Simulation summary

At the rev-vdW-DF2 level, solid Fe(C5H4Br)2 (C5H4Br has SMILES Brc1ccc[cH-]1) (molecular crystal, space group P21, 2 formula units per primitive cell) shows a mean bond length ⟨d(Fe–C)⟩ of 2.035 Å, a shortest intermolecular carbon–hydrogen contact distance of 2.62 Å, a minimum intermolecular H–H distance of 2.18 Å and a shortest intermolecular bromine–carbon contact distance of 3.43 Å.